- PbSnSi3Ge5 [Cm]: r2SCAN meta-GGA mixing enthalpy with respect to Imm2 Sn2Si3Ge5 and Imm2 Pb2Si3Ge5 1.089 meV atom⁻¹